Simulation summary

Calculations on the unimolecular decomposition of AlCl2(NC4H8)(g) to AlCl(NC4H8)(g) and Cl(g) (ligand: pyrrolidino) with ωB97M-V//ωB97X-D3(BJ) (remark: not checked against measurements) yield a bond dissociation energy at 0 K of 5.21 eV.

Calculations on the unimolecular decomposition of SiFCl(g) to SiCl(g) and F(g) with PBE0-D3(BJ)//ωB97X-D3(BJ) (remark: not checked against measurements) yield a bond dissociation energy at 0 K of 6.13 eV.